SrPtGa2Ge in Imm2 / DFT (r2SCAN) / avg. Bader vol. (Sr): 18.3 Å^3 / avg. Bader vol. (Pt): 25.2 Å^3 / avg. Bader vol. (Ga): 17.6 Å^3 / avg. Bader vol. (Ge): 21.3 Å^3